Simulation summary

An In atom (with a share of the trapped electrons; neighbours O at 2.13 and 2.42 Å; nearest metal Zn at 3.34 Å; 2.55 Å from the defect) at interstitial H (charge -1; as a hydroxyl; nearest metals Zn at 2.4 Å, In at 2.6 Å, In at 2.6 Å, In at 2.9 Å and Zn at 3.2 Å) in a-InGaZnO4 (low density, 4.75 g/cc) was studied in HSE06 ΔSCF on r2SCAN geometries (remark: not checked against measurements; a learned potential made the glass; it may ionize in a larger cell; metals trap two of the electrons, and in HSE06 such forms are almost never as stable as charge +1; without the cell's charged background, about 0.2 eV higher per unit of positive charge), where its XPS chemical shift ΔE_b of the In 3d level relative to its mean in the defect-free film equals -0.66 eV.